Computed values

first transition state in the aqueous oxidation of the Si-Si bond of Si(SiH3)2(OH)-SiH3 (a cluster model of silicon) by peracetic acid with HF, 3 further explicit waters, etchant at 1 mol/L, its parts already together, multistep oxidation; at this point: Si-O forms and H transfer | B3LYP-D4/C-PCM | Si-Si distance (bond to the leaving group): 2.360 Å | magnitude of the imaginary frequency: 74 cm-1 | Si-O distance (forming bond): 2.040 Å | angle between the forming bond and the bond to the leaving group: 83 degrees
cobalt silicide CoSi (#198), freestanding [100]-oriented nanowire, 1.08 nm in diameter,, periodic Co₁₉Si₁₉ cell of 38 atoms, current parallel to the wire, at 300 K | DFT-r2SCAN (remark: not checked against measurements; magnetic here, unlike the bulk, perhaps spuriously; functionals differ widely on its moments) | ballistic conductance (Fermi level shifted by -0.2 eV): 3.31 G₀ | ballistic conductance (Fermi level shifted by -0.1 eV): 1.85 G₀ | ballistic conductance (Fermi level shifted by +0.1 eV): 1.44 G₀ | ballistic conductance (Fermi level shifted by +0.2 eV): 2.16 G₀
amorphous SiC:H with a hydrogen content of 42 at.% (simulation cell Si₄₀C₄₄H₆₀), one CO molecule, lowest-energy site in one cell, centered 2.08 Å from the nearest atom of the pristine glass, shortest contact C–H 2.01 Å | r²SCAN+rVV10 (remark: not checked against measurements; the glass is a bond-switching model; for the intact gas, which may also react with the glass) | solution energy (from the free gas, negative if bound): 0.26 eV | zero-point correction to the solution energy: 0.05 eV
the reaction AlClI2* → AlI2* + Cl* on Al/Sc-terminated Al3Sc(111) | r²SCAN+rVV10//rev-vdW-DF2 (remark: this method puts whole depositions too far uphill) | reaction energy (each species adsorbed separately): 0.01 eV
reaction of MoBr* with H* forming Mo* and HBr* on Mo(321) | harmonic transition-state theory on rev-vdW-DF2 (remark: this method missed its lab check on barriers; no saddle, and the path may rise further) | log10 of the forward rate constant in s⁻¹ (200 °C, per site at unit coverages): -15.1 | log10 of the forward rate constant in s⁻¹ (300 °C, per site at unit coverages): -10.0 | log10 of the forward rate constant in s⁻¹ (400 °C, per site at unit coverages): -6.4
freestanding (001)-oriented tetragonal ZrO₂ (P42/nmc) thin film with a thickness of 3 cation layers, hkl relative to a 3.6 Å × 3.6 Å × 5.2 Å cell, unpassivated | r²SCAN+rVV10 (remark: not checked against measurements) | mean bond length in cation layer 1 (counted from the surface, mean of both faces): 2.044 Å | mean bond length in cation layer 2 (counted from the surface, mean of both faces): 2.080 Å
Al(C₂H₅)₃* on Al-terminated Al₃Ta(110) | RPBE//rev-vdW-DF2 (remark: the same calculation in rev-vdW-DF2 missed its lab check; some starts fell apart, so it may be short-lived) | adsorption energy (negative if bound): -0.05 eV | formation energy (against Al(s), CH4(g) and H2(g)): 4.91 eV
TiN(111), with a full layer of NH in the places of the next N, reaction N-H* + TiCl4 → N-TiCl3* + HCl (first ligand exchange), 0.93 nm² slab cell | RPBE//r²SCAN+rVV10 (remark: r2SCAN+rVV10 missed its lab check on barriers; a higher saddle may lie on the way; a lower path may exist) | activation barrier (from the adsorbed state): 1.78 eV | transition-state energy (relative to the separated reactants): 1.51 eV | reverse barrier (from the adsorbed products): 0.99 eV | overall barrier (largest rise from any state to a later one, desorption included): 1.78 eV
titanium antimonide TiSb₂ (#140), structure optimized with r2SCAN | LAK | product ρλ of resistivity and mean free path (constant mean free path, along a): 77.6 ×10⁻¹⁶ Ω m² | product ρλ of resistivity and mean free path (constant mean free path, along c): 60.9 ×10⁻¹⁶ Ω m² | product ρλ of resistivity and mean free path (constant mean free path, from the conductivity's mean over directions): 71.1 ×10⁻¹⁶ Ω m²
amorphous oxide of In and Ga in the atomic ratio 1:2, O atom (neighbours Ga at 1.87 Å (which has 4 O), Ga at 1.88 Å (3 O), Ga at 2.05 Å (5 O); 3.03 Å from the defect) at an O vacancy (charge +1; the missing O was bonded to 2 Ga; nearest metals Ga at 1.7 Å, Ga at 1.9 Å, Ga at 2.6 Å, In at 3.3 Å and In at 3.6 Å) | HSE06 on r²SCAN geometries (remark: not checked against measurements; a learned potential made the glass; this form is never the stable one in HSE06) | isotropic ¹⁷O hyperfine coupling: -30.7 MHz | principal ¹⁷O hyperfine value (smallest in size): -15.6 MHz | principal ¹⁷O hyperfine value (middle in size): -16.1 MHz | principal ¹⁷O hyperfine value (largest in size): -60.5 MHz
amorphous HfO2 between Pt(111) electrodes, Hf atom (bonded to 4 O at 1.94 to 2.14 Å and 1 Pt at 2.63 Å; 2.3 Å into the amorphous HfO2 from the electrode's outer plane) in a stack | r²SCAN ΔSCF (remark: atoms' shifts narrowly missed their lab check; one small model of the interface; the stack has a lower, rebuilt form; the shift's zero is unsure by a few tenths of an eV; the frozen core made Hf's shifts 21% too large in test molecules) | core-level Hf 4f binding-energy shift (relative to the mean line 3 to 5.5 Å from the metal in the amorphous HfO2): -0.61 eV
an isolated pair of neutral V and Zn atoms, lowest electronic state found, classical scattering by the repulsive part of the potential, V striking Zn at rest, by laboratory energy | scalar-relativistic r²SCAN (remark: not checked against measurements) | nuclear stopping cross section (at 178 eV): 301 eV Å² | nuclear stopping cross section (at 534 eV): 538 eV Å² | nuclear stopping cross section (at 1779 eV): 932 eV Å² | nuclear stopping cross section (at 5337 eV): 1450 eV Å²
Co (#225), isolated 0.69 nm thick (100) slab, number of atomic layers N = 4 | DFT-PBEsol (remark: this method missed its lab check on elements' work functions) | work function: 4.72 eV
rutile SnO₂ (#136), fluorine interstitial defect (Fᵢ), ground-state configuration along the migration path | DFT-PBEsol (remark: a rival form or path lies close; not checked against measurements) | relaxation volume (charge +1, Fermi level at the valence band top): 6.4 Å³ | relaxation volume (charge +1, Fermi level at the conduction band bottom): 15.0 Å³
Ni₂(C₅H₅)₂(CO)₂ as a crystalline solid, ordered representation of a disordered molecular crystal, in space group P1̄, primitive cell containing 4 formula units | rev-vdW-DF2 | density: 1.904 g/cm³
cyclo[CH(SiI)CHCHCHCH]* → C5H5* + SiI* on the Si-terminated (011) surface of MnP-type RhSi (b < a < c) | r²SCAN+rVV10//rev-vdW-DF2 (remark: the same calculation in rev-vdW-DF2 missed its lab check; further bonds break past the saddle) | activation barrier from the adsorbed reactant: 0.76 eV
aqueous Si(OH)₃-OSiF₃ + OH⁻ reaction (Si–O cleavage, SiO₂ cluster model), 3 added explicit waters, c(etchant) = 1 mol/L, along the associative path | LC-ωPBE-D3(BJ)/SMD//B3LYP-D4 (remark: this method missed its lab check) | Gibbs energy of the reactant complex relative to the separated reactants (25 °C): -21.2 kJ/mol | Gibbs energy of the first transition state relative to the separated reactants (Si-O forms and 2 H transfers, 25 °C): 33.0 kJ/mol | Gibbs energy of the intermediate relative to the separated reactants (adduct, 25 °C): -14.5 kJ/mol | Gibbs energy of the second transition state relative to the separated reactants (Si-O breaks, 25 °C): -3.3 kJ/mol | Gibbs energy of the product complex relative to the separated reactants (25 °C): -40.5 kJ/mol
Ru(0001) (bare) vs. AlN(0001) (top Al sites: 3/4 NH₂, 1/4 NH₃), initial uptake of tricarbonyl(trimethylenemethane)ruthenium after the inhibitor bis(dimethylamino)dimethylsilane (100 Pa; a layer with a one-molecule gap in each cell wherever it stays), precursor partial pressure 10 Pa | transition-state theory on optB88-vdW//r²SCAN+rVV10 (no better than guessing on published processes) (remark: r2SCAN+rVV10 missed its lab check on sticking probabilities; first steps on ideal surfaces, not a film's selectivity; this approach missed its lab check on selectivity; uptake on AlN may be too low; uptake on Ru(0001) may be too high) | log10 of the uptake rate on Ru(0001) over that on AlN (150 °C): 16.9 | log10 of the uptake rate on Ru(0001) over that on AlN (250 °C): 14.4 | log10 of the uptake rate on Ru(0001) over that on AlN (350 °C): 12.6
standard-density a-SiO₂ network prepared by the bond-switch technique, one He atom, saddle point at a single cell's diffusion bottleneck, in an Si7O7 ring, centered 2.44 Å from the closest atom of the guest-free glass, closest contact d(He–O) = 2.47 Å | r²SCAN+rVV10 (remark: the glass is a bond-switching model) | harmonic wavenumber of the guest with the glass held still (highest mode): 330 cm-1 | harmonic wavenumber of the guest with the glass held still (2nd highest mode): 250 cm-1
hydroxylated wurtzite ZnO(0001) (5.6 bridging OH/nm²), surface O atom (bonded to Zn, and to Hf of the adsorbate; 0.6 Å above the adsorbate-free surface's top heavy atom) beside the adsorbed product of the step O-H* + HfCl4 → O-HfCl3* + HCl, coverage = 0.92/nm2 | r²SCAN+rVV10 (remark: the slab has an unscreened polarization field; the product may have lower forms) | bond length O-Zn: 1.89 Å | bond length O-Hf (to the adsorbate): 1.85 Å
Mo₃Al intermetallic (#223), titanium dopant on an aluminum site (Ti_Al) | RPBE (remark: not checked against measurements) | formation energy relative to that of Ti's most stable site (extreme Mo-rich limit, where a native defect costs no energy): 0.00 eV | formation energy relative to that of Ti's most stable site (extreme Al-rich limit, where a native defect costs no energy): 1.93 eV | formation energy relative to that of Ti's most stable site (chemical potentials midway between their two extremes): 0.67 eV
Ca₂Pd₂Ga intermetallic (#15), structure optimized with r2SCAN, axes chosen so that a > c > b | r²SCAN + spin-orbit coupling | product ρλ of resistivity and mean free path (constant mean free path, from the conductivity's mean over directions): 35.7 ×10⁻¹⁶ Ω m²
ion-pair production in the gas phase (e + Ir(SiH₃)(CO)₄ → CO⁺ + Ir(SiH₃)(CO)₃⁻ + e) | r²SCAN-D4//ωB97X-D3(BJ) (remark: not checked against measurements) | thermochemical threshold energy at 0 K: 12.99 eV
indium gallium zinc oxide InGaZnO₄ (#10), rhodium dopant on a gallium site (Rh_Ga), cation-ordered structure, total magnetic moment 2 μB for q = 0 and 1 μB for q = -1 | DFT-r2SCAN (remark: one charge would lose its carrier to a band; this method missed its lab check) | transition level above valence band (0/-1): 2.12 eV | transition level below conduction band (0/-1): -0.33 eV
added oxygen atom in amorphous W₂N, zero-point energy omitted, average of the model structures | DFT-r2SCAN (remark: not checked against measurements; a cell of the glass isn't fully settled; one hop may have a higher saddle; for H in metallic glasses such barriers are mostly above the measured ones; a learned potential made the glass) | activation energy of permeation (per atom, from triplet O2 gas): -0.47 eV | activation energy of diffusion: 2.58 eV
rutile TiO₂ (#136), manganese interstitial defect (Mnᵢ) | DD-RSH-CAM (remark: a lower state may be missing; less sure for a partly filled d or f shell; an unsure finite-size correction; this method missed its lab check) | transition level above valence band (+7/+4): 0.55 eV | transition level below conduction band (+7/+4): 3.53 eV
Mo(C6H6)2 adsorbed on Si-terminated tetragonal MoSi2(112) precovered with 15.7 Si per nm², 1.65 nm² cell | optB88-vdW//rev-vdW-DF2 (remark: the same calculation in rev-vdW-DF2 missed its lab check on clean surfaces; the search may have missed a lower arrangement of the layer; the layer is metastable) | adsorption energy (negative if bound): -1.28 eV | change in adsorption energy from the clean surface (positive if weaker): -0.10 eV
V(O)H + H⁺ dissociation channel of the isolated, rearranged V(O)H₂⁺ ion | ωB97M-V//ωB97X-D3(BJ) (remark: not checked against measurements; unsure, as CCSD(T) disagrees) | dissociation energy at 0 K: 8.47 eV
aluminum nitride AlN, zinc–vacancy defect pair (Zn_Al–V_N), charge 0, atom: N with 3 Al at 1.85 to 1.86 Å and 1 Zn at 2.02 Å, 2.0 Å from the defect | DFT-r2SCAN (remark: the vacancy's electrons may be shared out unevenly) | Bader charge of N (ground state): -2.23 e | change in the Bader charge of N (from the perfect crystal): 0.18 e
clean m-HfO₂(001), surface O atom (bonded to Hf, and to O of the adsorbate; 0.7 Å above the adsorbate-free surface's top heavy atom) beside reacted O3 (split into O2 (on Hf) and O (on Hf and O)), coverage = 0.95/nm2 | PBEsol ΔSCF on r²SCAN+rVV10 geometries (remark: its lab check passed, but had no case like this; the surface is metastable, as it has a lower form; other products may be lower; less sure, as electrons probably drifted into a level that the hole pulls down) | core-level O 1s binding energy (from the vacuum level of the adsorbate-free surface, calibrated to one measured line): 538.46 eV | core-level O 1s binding-energy shift (relative to the substrate's own line): 2.28 eV
NH₂⁻ formation from gaseous SnCl₂(NH₂) by electron-induced ion-pair dissociation, leaving SnCl₂⁺ | CCSD(T)//ωB97X-D3(BJ) (remark: not checked against measurements) | thermochemical threshold energy at 0 K: 10.52 eV
clean W(110) surface, reaction SiH3(NiPr2) → SiH2(NiPr2)* + H* (SiH3(NiPr2) = (diisopropylamino)silane) at a full inhibitor layer of butanethiol (bound by BuSH → C4H9* + S* + ½ H2; 2.7 per nm²), less one molecule per cell,, cell footprint 1.48 nm², gas pressure set to 10 Pa | transition-state theory on optB88-vdW//r²SCAN+rVV10 (remark: not checked against measurements; from a constrained structure, not a true saddle; with estimated vibrations) | log10 of the rate constant of the reaction from the adsorbed state in s⁻¹ (250 °C): 11.9